{"compound": "monoclinic ZrO₂", "system": "aluminum on the zirconium site complexed with chlorine on the oxygen site, charge -1, spin 1/2, on the O site with 3 Zr at a mean 2.09 Å, about C1 symmetry, nucleus: Zr with 6 O at 2.11 to 2.29 Å and 1 Cl at 2.52 Å, with the most spin", "method": "r2SCAN on HSE06 geometries", "remark": "hardly checked against measurements for such a metal; much of the isotropic part may be the PAW potential's error; the isotropic part is numerically unsure by about 3 MHz; the orbital term is left out, and may be large; the isotropic part lacks core polarization; in a test radical the isotropic part was over 25% off the all-electron value", "isotropic hyperfine parameter a for zirconium-91 [MHz]": 44.4}
{"compound": "HfZrO4", "space_group": "Pc", "system": "Mn on Hf's site, polar orthorhombic phase, Hf and Zr in alternate (001) planes, charge +1, spin 2, about C1 symmetry, nucleus: Zr with 7 O at 2.02 to 2.33 Å, 3.28 Å from the atom with the most spin", "method": "DD-PBE0 on HSE06 geometries", "remark": "hardly checked against measurements for such a metal; a state with opposed spins is lower; the ground state is unsure; the isotropic part is numerically unsure by about 3 MHz; the isotropic part lacks core polarization", "isotropic hyperfine parameter a for zirconium-91 [MHz]": -3.50}